We ran r2SCAN+rVV10 on a surface O atom (bonded to 3 Hf, and to Hf of the adsorbate; 1.5 Å below the adsorbate-free surface's top heavy atom) beside the adsorbed product of the step O-H* + HfCl4 → O-HfCl3* + HCl on hydroxylated monoclinic HfO₂ (1̄11) facet with 2.3 terminal OH and 2.3 μ-OH groups per nm² (coverage 0.76 per nm²) (remark: the product may have lower forms) and found that its distance from O to its nearest bonded Hf neighbour is 2.14 Å, its maximum bond distance r_max(O–Hf) is 2.25 Å and its d(O–Hf_ads) is 2.22 Å.